Computed values

| formula | system | functional | remark | isotropic hyperfine parameter a for ²⁷Al [MHz] | ²⁷Al anisotropic hyperfine constant b (A∥ = a + 2b) [MHz] |
|---|---|---|---|---|---|
| corundum (Al2O3) | Al-site Ga, charge -1, spin 1/2, about C3 symmetry, nucleus: Al with 6 O at 1.81 to 1.99 Å, 3.67 Å from the atom with the most spin, mean of 3 alike | PBEsol on HSE06 geometries | this charge is never the stable one; the isotropic part lacks core polarization | 14.6 | 0.36 |
| AlN | N-site C neighboring a N vacancy defect, charge +3, spin 1/2, about Cs symmetry, nucleus: Al with 3 N at 1.88 to 1.89 Å and 1 C at 1.93 Å, 1.93 Å from the atom with the most spin | DD-PBE0 on HSE06 geometries | the isotropic part lacks core polarization | -25.3 | -0.23 |